r²SCAN+rVV10 predicts that the (201) surface of Ni3P (space group Pnma) (no spin) has an electron work function of 5.06 eV.
DFT-r2SCAN gives the Hf2CO (100) surface (space group Fd-3m) an electron work function of 2.13 eV.
DFT-r2SCAN predicts that Ca5Ga6O14 (space group Cm) has a heat of formation of -2.59 eV per atom.
DFT-r2SCAN predicts that Ti12V2Mo2N15 (space group Immm) has a maximum atomic magnetic moment μ_max of 1.07 μB, a saturation magnetization of 0.04 T, a magnitude of the spin polarization at the Fermi level of 6 % and a ferromagnetic stabilization energy relative to the lowest competing magnetic order of 19 meV per magnetic atom.
DFT-r2SCAN predicts that the Ag3Zn (30-31) surface (space group P63/mmc) has an E_surf of 1.00 J/m^2.
DFT-r2SCAN predicts that Fe6Co3Pd (space group P4/mmm) has a bulk modulus B of 185 GPa.
r²SCAN+rVV10 predicts that the (102) surface of C2H6ON2 (space group P21/c) has an E_surf of 0.23 J/m^2.
the study of doping limits (r²SCAN, against HSE06's band edges) predicts that InO (indium monoxide) (space group I4/mmm) has a depth of the n-type pinning level below the bottom of the conduction band of -1.48 eV and a p-type doping limit relative to the valence band maximum of 0.67 eV.